| Crystal | Symmetry | Case | Method | Result |
|---|---|---|---|---|
| ReMo2PtSe8 | P2/m | - | DFT-LDA | density of states within about 0.4 eV of the Fermi level 0.707 states/eV per atom |
| Ba4ZrTaRu2O12 | R-3m | -1% biaxial strain in the (0001) plane | r2SCAN meta-GGA | density of states within about 0.4 eV of the Fermi level 0.227 states/eV per atom; spin polarisation near the Fermi level -98.88 %; largest spin moment on one atom 0.945 μB; energy relative to the unstrained cell 2.094 meV/atom; mean in-plane stress, positive in tension -2.391 GPa |
| MoZn12 | Im-3 | - | mBEEF | density of states within about 0.4 eV of the Fermi level 0.300 states/eV per atom |
| CrRhNi6 | P4/mmm | - | r2SCAN meta-GGA | density of states within about 0.4 eV of the Fermi level 1.162 states/eV per atom; spin polarisation near the Fermi level -40.23 %; largest spin moment on one atom 2.984 μB |
| B6N3As2Sb | Cm | - | optB88-vdW | density of states within about 0.4 eV of the Fermi level 0.067 states/eV per atom |
| Ga5Al3NSb7 | Pmm2 | - | DFT (PBEsol) | density of states within about 0.4 eV of the Fermi level 0.166 states/eV per atom |
| NbMoCo | Cm | - | MS1 | density of states within about 0.4 eV of the Fermi level 0.962 states/eV per atom |
| HfPd | Pmma | - | HSE12s | density of states within about 0.4 eV of the Fermi level 0.602 states/eV per atom |
| In4SiS3 | Fmmm | - | v2-sregTM | density of states within about 0.4 eV of the Fermi level 0.249 states/eV per atom |
| PbSi5Ge6 | P3m1 | at 0.5 GPa | HISS+SOC | density of states within about 0.4 eV of the Fermi level 0.105 states/eV per atom |
| Sb7AlN4P4 | P3m1 | on the lattice of In7AlN4P4 | r2SCAN meta-GGA | density of states within about 0.4 eV of the Fermi level 0.326 states/eV per atom |
| Zr4Ag3Au5 | I4mm | - | MS0 | density of states within about 0.4 eV of the Fermi level 0.404 states/eV per atom |
| Zn5Ir6Al | Immm | - | r2SCAN meta-GGA | density of states within about 0.4 eV of the Fermi level 0.658 states/eV per atom; shear modulus (Hill average) 103.7 GPa; Young's modulus (Hill average) 271.1 GPa; Poisson's ratio (Hill average) 0.307; longitudinal speed of sound in a polycrystal 4.912 km/s; transverse speed of sound in a polycrystal 2.591 km/s |
| CuRuTa2 | P4/mmm | - | MS-PBEl | density of states within about 0.4 eV of the Fermi level 0.851 states/eV per atom |
| Mo3WTi2C6 | P-3m1 | - | r2SCAN meta-GGA | density of states within about 0.4 eV of the Fermi level 0.444 states/eV per atom |
| W3PtS6Se2 | P3m1 | - | revTPSS | density of states within about 0.4 eV of the Fermi level 0.361 states/eV per atom |